Computed values

An Al substitutional on Co (site 3 of 4) in Co4Ni3Cu3 [P3m1] (25% Al-doped) was studied in PBEsol, where its density of states within about 0.4 eV of the Fermi energy equals 1.000 states/eV per atom, its spin polarization P close to the Fermi level equals -42.13 %, its net magnetic moment of the simulation cell (spin only) equals 4.626 Bohr magnetons and its maximum local spin moment equals 1.690 Bohr magnetons. Within PBEsol, a Bi substitutional on Fe in FeIn2Se4 [I-4] (site fraction 1/5) is found to have a density of states within about 0.4 eV of the Fermi energy of 0.332 states/eV per atom, a spin polarization P close to the Fermi level of -95.71 %, a net magnetic moment of the simulation cell (spin only) of 15 Bohr magnetons and a maximum local spin moment of 3.073 Bohr magnetons. Within PBEsol, P substituting for Te (6-fold site) in a sheet of VTe5 (1 in 30) is found to have a density of states within about 0.4 eV of the Fermi energy of 0.487 states/eV per atom, a spin polarization P close to the Fermi level of 32.06 %, a net magnetic moment of the simulation cell (spin only) of 5.494 Bohr magnetons and a maximum local spin moment of 1.158 Bohr magnetons. A neutral vacancy on the Ni sublattice in NiAu4Cu2 [I4/mmm] (calculated in a cell of 28 atoms) was studied in PBEsol (remark: doubtful: the average over energy may be far from the value at the Fermi level itself, and can even change the other way), where its density of states within about 0.4 eV of the Fermi energy equals 0.430 states/eV per atom. Within PBEsol, a neutral vacancy on the Sc sublattice in Sc2ZrPd [P4/mmm] (calculated in a cell of 32 atoms) is found to have a density of states within about 0.4 eV of the Fermi energy of 1.033 states/eV per atom. A neutral vacancy on the Cu sublattice (site 1 of 3) in Mg4IrCu3 [P4/mmm] (calculated in a cell of 32 atoms) was studied in r2SCAN, where its density of states within about 0.4 eV of the Fermi energy equals 0.357 states/eV per atom. Within r2SCAN+SOC, a Ti substitutional on Ca in CaZnPtGe2 [I-4m2] (site fraction 1/5) is found to have a density of states within about 0.4 eV of the Fermi energy of 0.295 states/eV per atom. InGa [Cmmm] was studied in PBEsol, where its density of states within about 0.4 eV of the Fermi energy equals 0.421 states/eV per atom and its mixing energy relative to In and Ga in the I4/mmm structure equals 37.72 meV atom⁻¹. A neutral vacancy on the Se sublattice in TiMoSeTe3 [P-1] (calculated in a cell of 24 atoms) was studied in r2SCAN (remark: doubtful: the average over energy may be far from the value at the Fermi level itself, and can even change the other way), where its density of states within about 0.4 eV of the Fermi energy equals 0.476 states/eV per atom. Within rVV10, Nb2Pt3S6Se4 [P3m1] is found to have a density of states within about 0.4 eV of the Fermi energy of 0.357 states/eV per atom. Within r2SCAN, an Au substitutional on Pd in MgHfPd2 [P6_3/mmc] (site fraction 1/16) is found to have a density of states within about 0.4 eV of the Fermi energy of 0.567 states/eV per atom. TiIrCoAl [P4mm] was studied in vdW-DF2, where its density of states within about 0.4 eV of the Fermi energy equals 0.806 states/eV per atom. YbPtSb [F-43m] was studied in r2SCAN (remark: doubtful), where its density of states within about 0.4 eV of the Fermi energy equals 5.527 states/eV per atom. A neutral Sr vacancy in SrRu2SiP [I4mm] (25-atom cell) was studied in HSE06, where its density of states within about 0.4 eV of the Fermi energy equals 0.383 states/eV per atom. Sc substituting for Ba (10-fold site) in BaIrO3 [C2/c] (1 in 6) was studied in TM, where its density of states within about 0.4 eV of the Fermi energy equals 0.573 states/eV per atom. Within LDA, a neutral vacancy on the Ga sublattice (next to 1 N) in Ga2AlN2P [P3m1] (calculated in a cell of 24 atoms) is found to have a density of states within about 0.4 eV of the Fermi energy of 0.148 states/eV per atom. A neutral Ge vacancy in Ni5GeSi [P4/mmm] (28-atom cell) was studied in r2SCAN, where its density of states within about 0.4 eV of the Fermi energy equals 0.989 states/eV per atom. Within PBEsol, a Ta substitutional on Nb in TiNbCo4Ag2 [P-4m2] (site fraction 1/4) is found to have a density of states within about 0.4 eV of the Fermi energy of 0.731 states/eV per atom, a spin polarization P close to the Fermi level of -31.06 %, a net magnetic moment of the simulation cell (spin only) of 2.751 Bohr magnetons and a maximum local spin moment of 0.348 Bohr magnetons. Within PBEsol, WMnRu2 [Fm-3m] is found to have a density of states within about 0.4 eV of the Fermi energy of 0.592 states/eV per atom, a spin polarization P close to the Fermi level of 20.12 % and a maximum local spin moment of 3.530 Bohr magnetons. Within r2SCAN+rVV10, a Sn substitutional on Pd in PdAl2 [Fm-3m] (site fraction 1/16) (remark: doubtful) is found to have a density of states within about 0.4 eV of the Fermi energy of 0.324 states/eV per atom. Bi substituting for Sn (next to 3 Cu and 3 Ni) in Ni2AuCuSn4 [P-3m1] (1 in 16) was studied in SOGGA, where its density of states within about 0.4 eV of the Fermi energy equals 0.451 states/eV per atom. Within r2SCAN+D4+SOC, In2PSb [P-1] is found to have a density of states within about 0.4 eV of the Fermi energy of 0.288 states/eV per atom. Within LDA, an In substitutional on Co in Heusler MnCo2Ge (site fraction 1/16) is found to have a density of states within about 0.4 eV of the Fermi energy of 0.588 states/eV per atom, a net magnetic moment of the simulation cell (spin only) of 40.15 Bohr magnetons and a maximum local spin moment of 2.975 Bohr magnetons. Within HSE06, BaTaO3 [Pm-3m] is found to have a density of states within about 0.4 eV of the Fermi energy of 0.201 states/eV per atom, an arithmetic mean of the Voigt and Reuss shear moduli of 98.43 GPa, a polycrystalline Young's modulus (Hill) of 253.4 GPa, a C11 of 379.6 GPa, a C12 of 107.8 GPa and a C44 of 79.14 GPa.